Simulation summary

Formula	Symmetry	Case	Functional	Result
Cu3TeS3Cl	R3m	-	PBEsol, harmonic	top of the phonon spectrum by PBEsol 362 cm⁻¹; most imaginary phonon (negative, or 0 if there is none) by PBEsol 0 cm⁻¹; frequency of the lowest optical phonon at the zone's centre by PBEsol (negative if imaginary) 57 cm⁻¹; mean frequency of Cu's vibrations by PBEsol 110 cm⁻¹; root-mean-square displacement of Cu along one axis at 298 K by PBEsol 0.170 Å
RhTe3	Pnnm	-	r2SCAN+D4	volume 26 Å³ per atom
SrGa2IBr5	P212121	window: 120 400	r2SCAN+rVV10	strongest Raman line between 120 and 400 cm⁻¹ 161 cm⁻¹; scattering efficiency of the strongest Raman line between 120 and 400 cm⁻¹ 567.3 10⁻⁹ per cm and steradian; scattering efficiency of all the Raman lines between 120 and 400 cm⁻¹, longitudinal ones aside 829.8 10⁻⁹ per cm and steradian; share of the strongest Raman line between 120 and 400 cm⁻¹ in the spectrum's area 39 %; highest vibration at Γ, without the longitudinal shift 318 cm⁻¹
CaCN2	R-3m	-	r2SCAN meta-GGA	magnetic moment 0.0 μB per atom